Simulation summary

formula, system, method, remark, result
a free-standing (100) film of 6 cation layers cut from polar orthorhombic (Pca21) Hf0.5Zr0.5O2, "polar axis c, Hf and Zr in alternate planes, with 2 × (O replaced by NH) on each face per 26 Å² cell", one-shot HSE06 on r2SCAN+rVV10 orbitals and geometries, not checked against measurements, "surface energy σ (mean of both faces, relative to the crystal and free NH3 and H2O at 0 K) 2.73 J m-2; energy with respect to the bulk monoclinic (P21/c) phase and isolated NH3 and H2O molecules at 0 K 791.6 meV per cation; bulk energy difference ΔE, parent phase minus monoclinic (P21/c) phase 66.1 meV per cation; formation energy per NH replacing one O of the pristine slab, using NH3 and producing H2O (negative if favorable) 1.021 eV"
"substrate-free HfO2 film 2 cation layers thick, cut parallel to the (-111) plane of the monoclinic P21/c crystal", "in-plane lattice relaxed, with areas as cut, bare", r2SCAN+rVV10, not checked against measurements, surface energy σ (mean of both faces) 1.37 J m-2; energy with respect to the bulk monoclinic (P21/c) phase 933.8 meV per cation; magnitude of the vacuum potential step across the slab 0.00 eV
"slab model of the antipolar orthorhombic Pbca ZrO2 (100) surface (free-standing, 6 cation layers)", "indexed on a 10.1 × 5.3 × 5.1 Å cell, bare", r2SCAN+rVV10, not checked against measurements, "surface energy σ (mean of both faces) 2.12 J m-2; energy with respect to the bulk monoclinic (P21/c) phase 610.7 meV per cation; bulk energy difference ΔE, parent phase minus monoclinic (P21/c) phase 21.0 meV per cation; magnitude of the vacuum potential step across the slab 0.00 eV"